First-principles data

Formula, Method, Ru-C distance in the transition state (breaking bond) [Å], Magnitude of the transition state's imaginary frequency (rigid slab) [cm-1], Net Bader charge on the adsorbate in the transition state [e], Zero-point correction to the forward barrier [eV]
formation of RuCl3* and CH3CH(CH2)CH3* from Ru(CH3CH(CH2)CH3)Cl3* on RuAl(110) terminated by both Al and Ru atoms, rev-vdW-DF2, 3.47, 81, -1.49, -0.01